First-principles data

r²SCAN+U run on Cu2AsO4 in P-1 finished: bulk modulus = 78 GPa